Simulation summary

## rhombohedral YOF (space group R-3m)
PBEsol results
hole effective mass m_h* harmonically averaged over directions: 2.650 m₀

## MoS2, sheet
PBE results
VBM depth below vacuum: 6.0 eV

## Pb₂F₂ClBr (space group P4mm), +3% uniaxial deformation along [100], cell otherwise fixed
PBE results
softest optical mode frequency at q = 0 (negative if unstable): -33.35 cm⁻¹
mean electronic dielectric constant ε_∞: 4.701
mean long-wavelength refractive index: 2.168

## Sr₂HfZrO₆ (space group Pmna)
MACE-MPA-0 (machine-learned potential) results
formation energy: -3.5 eV atom⁻¹